Simulation summary

compound  symmetry  system  method  remark  result
OsSi  #221  Vac_Si center  PBEsol + transition-state theory with r2SCAN vibrations  the same calculation in r2SCAN missed its lab check on diffusion in compounds  log₁₀ of the defect's own diffusivity (cm²/s, not multiplied by defect concentration) at 300 °C -20.0
TiAl  P4/mmm  interstitial C, under 1 bar each of CH4 and H2, if no compound forms  RPBE on rescaled r2SCAN geometries  not checked against measurements; run without spin, though r2SCAN would give the crystal moments; beyond the dilute limit, so only a formal value  log10 of the equilibrium concentration of dissolved C in atoms per host atom at 100 °C -0.6; log10 of the equilibrium concentration of dissolved C in atoms per host atom at 400 °C 1.8; log10 of the equilibrium concentration of dissolved C in atoms per host atom at 800 °C 3.2
one Ni atom on defect-free freestanding single-layer 1T-HfSe2  -  -  r2SCAN+rVV10  not checked against measurements; may not be converged  Eb for penetration through the sheet, from the landing site 1.80 eV
cyclo[C(CH2CH3)(SiI3)CHCHCHCH] adsorbed on Si-terminated CoSi2(111)  -  -  rev-vdW-DF2  this method missed its lab check  binding energy to the surface (negative if bound) -0.80 eV; ΔE_form (ref. CH4(g), SiH4(g), HI(g), H2(g)) 4.20 eV
amorphous Al2O3 with 7.2 OH per nm²  -  reaction [CH3O3S]* + Mo(CO)6 → [CH3O3S]Mo(CO)5* + CO at a full inhibitor layer of methanesulfonic acid (bound by MeSO3H + OH* → CH3SO3* + H2O; 3.6 per nm²), 1.11 nm² cell, gas at 10 Pa  transition-state theory on HSE06-D3(BJ)//r2SCAN+rVV10  not checked against measurements; one patch of a glass that a learned potential made; the slab has a lower form; with estimated vibrations  lg(r_net / s⁻¹) per site, competing pathways excluded, T = 150 °C -10.4; lg(r_net / s⁻¹) per site, competing pathways excluded, T = 250 °C -8.2; lg(r_net / s⁻¹) per site, competing pathways excluded, T = 350 °C -6.7
HfI4(ads) on Si0.5Ge0.5(100)-(2×1)-H, with two H per dimer, one on each atom  -  coverage 0.82 per nm², intact  r2SCAN+rVV10  one random arrangement of the alloy  Q_Bader(adsorbate), net 0.01 e; adsorption-induced vacuum level shift 0.36 eV
W(110) (clean surface)  -  reaction Hf(NMe2)4 → C8H23HfN4* + H* (by C-H scission; Hf(NMe2)4 = tetrakis(dimethylamido)hafnium) at a full inhibitor layer of benzenethiol (bound by PhSH → C6H5* + S* + ½ H2; 2.0 per nm²), 1.48 nm² cell  r2SCAN+rVV10  not checked against measurements; a product has no bond to the surface, and might desorb  reaction energy with the products still adsorbed, referenced to the separated reactants -0.72 eV
neutral V atom interacting with a neutral Bi atom in vacuum  -  lowest electronic state found  scalar-relativistic r2SCAN  -  HOMO level at 2.2 Å separation -4.94 eV; HOMO level at 2.4 Å separation -4.74 eV
4H-SiC  -  (As_Si + Mg_Si) complex, 4H polytype, charge +1, Cs symmetry, local vibrational mode: the highest of 4, mostly of atoms other than the defect's Mg, in a phonon gap  DFT (r2SCAN)  -  kinetic energy distribution (KED) fraction for one carbon atom 2.07 Å from the defect's magnesium 0.66; fraction of the mode's kinetic energy localized on the defect's Mg atom 0.07
zinc blende BP  -  H_i center  DFT (r2SCAN)  -  number of unpaired spins in charge state +1 0.0; number of unpaired spins in charge state 0 1; number of unpaired spins in charge state -1 0.0
the aqueous equilibrium [Ag(H2O)5]⁺ + C5H7O2⁻ ⇌ [Ag(C5H7O2)(H2O)] + 4 H2O  -  ligand, in any protonation state: acetylacetonate  LC-ωPBE-D3(BJ)/SMD//B3LYP-D4 with no outer waters  the same calculation in ωB97M-V/SMD missed its lab check; the method's mean absolute error on like measurements is 8.8 log units; a structure keeps a stray imaginary mode  log10 of the stability constant at 25 °C 11.8
Ti-substituted Pbca HfO2 (antipolar orthorhombic), Ti/(all cations) = 6.25%  -  clamped to the polar phase's (111) plane at +1% biaxial strain, in its own lowest orientation, one quasi-random Hf30Ti2O64 cell  DFT (PBEsol)  not checked against measurements  energy referenced to the polar Pca21 film -7.1 meV per formula unit
diamond cubic Si  Fd-3m  Au on Si's site next to interstitial C, charge -2, Cs symmetry, local vibrational mode: the highest of 2  PBEsol at r2SCAN's lattice  -  harmonic vibrational frequency (64-site supercell, single k-point) 983 cm⁻¹
an isolated pair of neutral Rh and Ag atoms  -  lowest electronic state found, relative to the separate atoms  scalar-relativistic MP2  not checked against measurements; less sure, as one determinant describes the pair poorly  two-body interaction energy at 0.45 Å separation 4101.8 eV
monoclinic (P21/c) HfO2  -  clamped to the polar phase's (001) plane at -3% biaxial strain, in its own lowest orientation  r2SCAN+rVV10  not checked against measurements  energy referenced to the polar Pca21 film -38.3 meV per formula unit
Y substituting for Al at the 180° domain wall on (11-20) in wurtzite AlN  -  the armchair inversion boundary, charge 0, one defect per 107 Å² of wall  r2SCAN on r2SCAN+rVV10 geometries  not checked against measurements  defect–domain-wall binding energy (positive = attractive) 0.034 eV; abs(E_domain 1 − E_domain 2) of the defect 0.000 eV
CuAu-I GaAlAs2  -  Pb_Al center, an ordered alloy  hybrid DFT (HSE06)  spin-orbit coupling matters here, and is left out; a charge may not be stable; this method missed its lab check  (0/1-) thermodynamic transition level above the valence band edge 1.80 eV; (0/1-) thermodynamic transition level below the conduction band edge 0.04 eV
hydrolysis of Si(OSiH3)2F–OSiH3 (a cluster mimicking SiO2) at the Si–O bond promoted by HF(aq)  -  3 further explicit waters, etchant at 1 mol/L, associative path  ωB97M-V/C-PCM//B3LYP-D4  this method missed its lab check; the change with temperature is unreliable  common logarithm of the transition-state theory (TST) rate per bond per second in 1 molar etchant at 80 °C -1.1
polar orthorhombic (Pca21) ZrO2 with Y on 12.5% of the cation sites, Si on 6.25% of the cation sites and compensating vacancies on 3.12% of the O sites  -  stress-free, one quasi-random Zr26Y4Si2O62 cell  DFT-LDA  not checked against measurements  lattice parameter a 5.182 angstrom; unit-cell dimension along the b axis 5.049 angstrom; cell length c 5.065 angstrom
the aqueous cleavage of the Si-C bond of Si(OH)3-CH2NH2 (a cluster model of a low-k film, as made or after a plasma) by HF  -  3 further explicit waters, etchant at 1 mol/L, associative path  r2SCAN-D4/SMD//B3LYP-D4  this method missed its lab check  maximum Gibbs energy rise from the reactants or any minimum to a later transition state at 25 °C 114.3 kJ mol⁻¹; common logarithm of the transition-state theory (TST) rate per bond per second in 1 molar etchant at 25 °C -7.2
gaseous Sb(OH)3  -  name: trihydroxoantimony  binary-encounter-Bethe (BEB) theory on Hartree-Fock orbitals with an ωB97M-V threshold  not checked against measurements  total cross section for ionization by electron impact at 100 eV 8.68 Å²; total cross section for ionization by electron impact at 200 eV 7.27 Å²; total cross section for ionization by electron impact at 500 eV 4.45 Å²; total cross section for ionization by electron impact at 1000 eV 2.74 Å²
F-covered Au(111) (0.9 F atoms per nm² on the terrace)  -  etch step *AuF2 + *F → AuF3(g) (the Au is an adatom, and takes F from the terrace), 1.16 nm² cell  r2SCAN+rVV10  not checked against measurements  activation barrier 0.89 eV; barrier for the reverse step, starting from the adsorbed products 0.13 eV; overall activation barrier including product desorption (maximum energy increase from any state to a subsequent one) 3.83 eV
neutral He atom interacting with a neutral V atom in vacuum  -  lowest electronic state found, head-on collision, by centre-of-mass energy  scalar-relativistic CCSD(T)  not checked against measurements  closest-approach distance at 1 eV 1.619 angstrom; closest-approach distance at 3 eV 1.319 angstrom; closest-approach distance at 10 eV 1.054 angstrom; closest-approach distance at 30 eV 0.807 angstrom; closest-approach distance at 100 eV 0.545 angstrom; closest-approach distance at 300 eV 0.3662 angstrom
bilayer WSe2 on monolayer MoSe2 with the stacking sequence AbA/CaC/AbA  -  sites lettered from the bottom, anions in capitals, strained to a common lattice  HSE06-D3(BJ) on r2SCAN+rVV10 geometries  not checked against measurements  Δφ (electrostatic potential in vacuum, above minus below) 29.6 mV; vertical 2D polarization (up is positive) 0.262 pC/m
neutral Mn atom interacting with a neutral Cu atom in vacuum  -  lowest electronic state found  scalar-relativistic r2SCAN  -  HOMO level at 1.2 Å separation -3.99 eV; HOMO level at 1.3 Å separation -3.89 eV; HOMO level at 1.4 Å separation -3.79 eV; HOMO level at 1.5 Å separation -3.86 eV; HOMO level at 1.6 Å separation -3.92 eV; HOMO level at 1.8 Å separation -4.03 eV
Si0.75Ge0.25(001)-(2×1) with H background coverage around the reaction site, fully strained to Si (−1.0%)  -  reaction SiH2Cl2(g) → SiH2Cl* + Cl* (dissociative adsorption; SiH2Cl goes to the Ge atom and Cl to the Si atom) at the two atoms of one dimer (bare Si and bare Ge), 2.36 nm² cell  RPBE//r2SCAN+rVV10  not checked against measurements; one random arrangement of the alloy  adsorption energy before reaction, E(adsorbed) − E(separated) 0.14 eV; product energy referenced to the separated reactants -1.28 eV
BN  #216  Na_B center, charge +1, 3 unpaired electrons, no free-carrier scattering, 1e20 defects/cm³  HSE06 (partly with r2SCAN force constants) + T-matrix and Boltzmann transport  the same calculation in r2SCAN missed its lab check on dopants that give free carriers; the defect's scattering is probably a little low; leaves out scattering by the defect's spin or reorientation; from a small supercell, whose images affect the defect strongly  κL (300 K, boundary MFP 20 nm) 56.4 W/(m·K); κL (300 K, boundary MFP 100 nm) 137 W/(m·K); κL (300 K, boundary MFP 1000 nm) 239 W/(m·K)
gaseous Sb(OH)  -  name: hydroxoantimony  binary-encounter-Bethe (BEB) theory on Hartree-Fock orbitals with an ωB97M-V threshold  not checked against measurements  total cross section for ionization by electron impact at 70 eV 6.36 Å²; total cross section for ionization by electron impact at 100 eV 5.99 Å²; total cross section for ionization by electron impact at 200 eV 4.58 Å²; total cross section for ionization by electron impact at 500 eV 2.63 Å²; total cross section for ionization by electron impact at 1000 eV 1.58 Å²
neutral Mn atom interacting with a neutral As atom in vacuum  -  lowest electronic state found, head-on collision, by centre-of-mass energy  scalar-relativistic MP2  not checked against measurements; less sure, as one determinant describes the pair poorly  closest-approach distance at 30 eV 1.282 angstrom; closest-approach distance at 100 eV 1.012 angstrom
the aqueous conversion of [Ce(NH3)(OH)(H2O)6]²⁺ (distorted square antiprismatic, doublet) to [Ce(NH3)(OH)(H2O)4]²⁺ (octahedral, doublet)  -  balanced by liquid water  LC-ωPBE-D3(BJ)/SMD//B3LYP-D4 with no outer waters  not checked against measurements  Gibbs energy change under standard-state conditions at 25 °C -5.4 kJ mol⁻¹
bixbyite In2O3  -  Ga_In center, on the In site with 6 O neighbours at a mean 2.18 Å, net spin 1 μB at charge +1 and 0 μB at charge 0  hybrid DFT (HSE06)  from an extrapolated curve; such barriers missed their lab check, and real ones can be far lower  Marcus activation energy for electron capture by the defect in charge state +1 0.45 eV
Cl-atom loss on electron ionization of gaseous CuCl(N2) (products: Cu(N2)⁺ + Cl + 2 e⁻)  -  -  ωB97M-V//ωB97X-D3(BJ)  not checked against measurements  thermochemical threshold at 0 K 11.43 eV